Simulation summary

WMo3Se4Te4, neutral point defect Mo(Se) (site 3 of 4) in a sheet, cell size N_atoms = 72 by r2SCAN+D3(BJ)-ATM (remark: doubtful: the cell isn't fully relaxed) => net μ_spin per cell 2 μ_B, maximum spin magnetic moment on a single atom 1.600 μ_B
LT-TiPtGe, point defect Mg(Ge), 1/8 substitution by PBEsol+SOC (remark: doubtful: the moment doesn't fit the electron count, so bands are partly filled on this k-mesh) => net μ_spin per cell 1.654 μ_B, maximum spin magnetic moment on a single atom 0.401 μ_B, largest absolute orbital contribution to an atom's magnetic moment 0.070 μ_B
Mg2Cd2ZnTe5 [No. 119], point defect In(Cd), dopant: In, 10% by GGA-PBEsol (remark: doubtful: the moment doesn't fit the electron count, so bands are partly filled on this k-mesh) => net μ_spin per cell 0.748 μ_B, maximum spin magnetic moment on a single atom 0.149 μ_B
dirubidium oxide [No. 166], neutral point defect H(i), cell size N_atoms = 24 by HSE (remark: doubtful) => net μ_spin per cell 0.500 μ_B, maximum spin magnetic moment on a single atom 0.008 μ_B
Y4Sc3InN8 [No. 44], point defect Sr(Y) (site 2 of 4), 1/8 substitution by HSE (remark: doubtful) => net μ_spin per cell 0.500 μ_B, maximum spin magnetic moment on a single atom 0.087 μ_B
Sr2Rh3AgSb4 [P-4m2], Ru substituting for Rh (4-fold site), 16.7% Ru by GGA-PBEsol (remark: doubtful) => net μ_spin per cell 0.310 μ_B
In3Al5P6As2 [Pm], Hg substituting for In (site 2 of 3), 1 in 6 by r2SCAN+rVV10 (remark: doubtful) => net μ_spin per cell 0.226 μ_B, maximum spin magnetic moment on a single atom 0.049 μ_B
gurimite (barium orthovanadate), point defect P(O) (5-fold site), dopant: P, 12.5% by vdW-DF-C09 => net μ_spin per cell 1 μ_B, maximum spin magnetic moment on a single atom 0.659 μ_B
cadmium(II) sulfide [No. 160], neutral point defect H(i), cell size N_atoms = 24 by DFT-LDA (remark: doubtful) => net μ_spin per cell 0.000 μ_B, maximum spin magnetic moment on a single atom 0.000 μ_B
ordered Cs0.6Li0.4Br [No. 8], point defect S(Br) (3-fold site), 1/15 substitution by r²SCAN => net μ_spin per cell 1 μ_B, maximum spin magnetic moment on a single atom 0.623 μ_B
CoAu2AgIn [No. 156], point defect Al(Co), 1/6 substitution by r²SCAN (remark: doubtful) => net μ_spin per cell 9.62 μ_B
Cs2MoF6 [No. 164], point defect Rb(Cs), 1/6 substitution by HSE => net μ_spin per cell 6 μ_B, maximum spin magnetic moment on a single atom 1.264 μ_B
β′-molybdic oxide, point defect Lu(Mo) (site 1 of 2), 1/8 substitution by r2SCAN+rVV10 => net μ_spin per cell 3 μ_B, maximum spin magnetic moment on a single atom 0.860 μ_B
cubic double perovskite strontium aluminum niobate, point defect Be(Al), 1/4 substitution by r²SCAN (remark: doubtful) => net μ_spin per cell 0.292 μ_B, maximum spin magnetic moment on a single atom 0.026 μ_B
CaCdPH [No. 186], neutral point defect v(Cd), cell size N_atoms = 32 by PBEsol+D3 (remark: doubtful: the moment doesn't fit the electron count, so bands are partly filled on this k-mesh) => net μ_spin per cell 0.840 μ_B, maximum spin magnetic moment on a single atom 0.218 μ_B
Sr3Cu2Fe2As4 [No. 164], neutral point defect Fe(Cu), cell size N_atoms = 33 by r²SCAN => net μ_spin per cell 24.44 μ_B, maximum spin magnetic moment on a single atom 3.266 μ_B
PbFCl-type calcium hydride chloride, point defect Lu(Ca), 1/8 substitution by r2SCAN+D3(BJ) => net μ_spin per cell 1 μ_B, maximum spin magnetic moment on a single atom 0.124 μ_B
Ti3Al [P63/mmc], Fe substituting for Ti, 1 in 18 by r2SCAN+rVV10 (remark: doubtful: the moment doesn't fit the electron count, so bands are partly filled on this k-mesh) => net μ_spin per cell 3.503 μ_B, maximum spin magnetic moment on a single atom 2.843 μ_B
Li3MoO3F3 [R3], neutral Li vacancy (site 2 of 3), 40-atom cell by r²SCAN => net μ_spin per cell 1 μ_B, maximum spin magnetic moment on a single atom 0.180 μ_B
ε-cobalt monosilicide, point defect Be(Si), dopant: Be, 12.5% by SOGGA (remark: doubtful: the moment doesn't fit the electron count, so bands are partly filled on this k-mesh) => net μ_spin per cell 1.693 μ_B, maximum spin magnetic moment on a single atom 0.246 μ_B
La2Co3NiSi4 [No. 21], point defect Zn(Co) (site 1 of 3), 1/9 substitution by GGA-PBEsol (remark: doubtful) => net μ_spin per cell 4.338 μ_B
Ni2CuAl [R-3m], Si substituting for Al, 12.5% Si by r²SCAN (remark: doubtful) => net μ_spin per cell 5.473 μ_B, maximum spin magnetic moment on a single atom 0.629 μ_B
Ac2SiBr2, neutral point defect v(Ac) in a sheet, cell size N_atoms = 35 by r²SCAN (remark: doubtful) => net μ_spin per cell 1 μ_B
wurtzite gallium(III) phosphide [No. 186], point defect Se(Ga), 1/24 substitution by PBEsol+D3(BJ) => net μ_spin per cell 1 μ_B, maximum spin magnetic moment on a single atom 0.125 μ_B
silver tetracyanoborate [No. 215], point defect Al(C), 1/16 substitution by TASK => net μ_spin per cell 0.996 μ_B, maximum spin magnetic moment on a single atom 0.662 μ_B
c-boron nitride, point defect Co(B), dopant: Co, 12.5% by WC => net μ_spin per cell 2 μ_B, maximum spin magnetic moment on a single atom 1.387 μ_B
Cs2SnCl2I2 [No. 139], neutral point defect Sn(I), cell size N_atoms = 35 by r²SCAN => net μ_spin per cell 3.002 μ_B
Al2SiO5 [Pnnm], Bi substituting for Si, 1 in 4 by TASK => net μ_spin per cell 0.996 μ_B, maximum spin magnetic moment on a single atom 0.213 μ_B
L21 Co2FeAl, point defect Sb(Fe), 1/8 substitution by GGA-PBEsol => net μ_spin per cell 36.79 μ_B, maximum spin magnetic moment on a single atom 2.793 μ_B
Al5P4Sb [I-4], neutral Sb vacancy, 40-atom cell by GGA-PBEsol => net μ_spin per cell 1 μ_B, maximum spin magnetic moment on a single atom 0.058 μ_B
AgInSe2 [R-3m], Mn substituting for Ag, 25% Mn by MS-B86bl (remark: doubtful: the moment doesn't fit the electron count, so bands are partly filled on this k-mesh) => net μ_spin per cell 5.002 μ_B, maximum spin magnetic moment on a single atom 4.433 μ_B
InGa2AlSb4 [No. 115], neutral point defect v(Ga), cell size N_atoms = 32 by r2SCAN50 (remark: doubtful) => net μ_spin per cell 0.250 μ_B, maximum spin magnetic moment on a single atom 0.060 μ_B